First-principles data

crystal  case  theory  remark  result
the reaction N2H4* → NH2NH* + H* on Rh(211) precovered with 5.6 Cl per nm²  1.07 nm² cell  rev-vdW-DF2  this method missed its lab check on clean surfaces' barriers; the layer rearranges into a higher form than its reference, and a lower one may exist  forward activation barrier from the adsorbed reactant 1.06 eV; reverse reaction barrier with respect to separately adsorbed products 0.84 eV; TS energy shift, covered minus clean surface, gas-referenced 0.26 eV
the reaction Ru(PhEt)(chd)* → Ru(cyclo[C(CHCH3)CHCHCHCHCH])(chd)* + H* on Ru(10-11)  PhEt: ethylbenzene, chd: 1,3-cyclohexadiene  RPBE//rev-vdW-DF2  an adsorbed state has a lower form, perhaps behind a barrier  forward activation barrier from the adsorbed reactant 0.86 eV